Calculated properties

Crystal; Functional; Interfacial work of separation [J/m2]; Minimum interfacial distance [Å]; Interface dipole Δ [eV]
C2/c Nb₂O₅(001)/P6₃mc BeO(11-20) interface; r2SCAN+rVV10; 1.45; 1.58; 0.429